With HSE, we obtain for Na₅AgAs₂S₈ (Pm, monoclinic) (+0.75% uniaxial strain along [010]) a calculated electronic band gap of 2.87 eV.
With r²SCAN, we obtain for Cu₈Sn (I4/mmm, tetragonal) an elastic constant C33 of 179.3 GPa, an elastic constant C44 of 70.98 GPa, an isotropic Poisson ratio (VRH) of 0.360, a polycrystalline longitudinal elastic wave velocity v_l of 4.710 km s⁻¹, a transverse acoustic velocity v_T in polycrystalline form of 2.200 km s⁻¹ and a Debye temperature (elastic) of 317.1 K.
Calculations on Ca₂Ta₃O₈ (C2/m, monoclinic) with r²SCAN yield an average distance from the Ca site to its 6 nearest neighbors of 2.369 Å.
Calculations on Ti₂Nb₃Ni₅ (P4/mmm, tetragonal) with r²SCAN yield an electronic density of states near the Fermi level (within about 0.2 eV) of 0.922 states/eV per atom, a G_VRH of 52.41 GPa, an isotropic Young's modulus in the Voigt–Reuss–Hill (VRH) scheme of 144.1 GPa, an elastic constant C11 of 230.9 GPa, an elastic constant C12 of 170.3 GPa and an elastic constant C13 of 163.1 GPa.
With MN12-SX, we obtain for Ge₂S₃H₂ (R-3, rhombohedral) (+1.5% biaxial strain in the (0001) plane) a calculated electronic band gap of 3.24 eV.
Calculations on ScCd₂Zn (Fm-3m, cubic) with r²SCAN yield an electronic density of states near the Fermi level (within about 0.2 eV) of 0.334 states/eV per atom, an average electron speed at the Fermi level of 7.589 10⁵ m/s, a G_VRH of 25.90 GPa, an isotropic Young's modulus in the Voigt–Reuss–Hill (VRH) scheme of 69.90 GPa, an elastic constant C11 of 91.63 GPa and an elastic constant C12 of 70.14 GPa.
Calculations on Nd₂Co₂Al (Immm, orthorhombic) with PBEsol+DMFT (remark: 4f levels left out) yield a calculated electronic band gap of 0.00 eV.
Calculations on VCu3 (Fm-3m) with r²SCAN yield an atomic volume of 11.9 A^3/atom.
Calculations on SrYMg4Pt2 (Amm2) (-2% uniaxial strain along [100]) with HSE yield an electronic density of states near the Fermi level (within about 0.2 eV) of 0.475 states/eV per atom.
With GGA-PBEsol, we obtain for ordered Rb₀.₇₅K₀.₂₅InSbH (R3m, rhombohedral) an atomic volume of 29.1 A^3/atom.
Calculations on Zr₂Nb₃Cr (R-3m, rhombohedral) with r²SCAN yield an E_form of 0.11 eV atom⁻¹.
Calculations on La₂Ir₃RhGe₄ (P-4m2, tetragonal) (at 20 GPa) with GGA-PBEsol yield an atomic volume of 16.6 A^3/atom.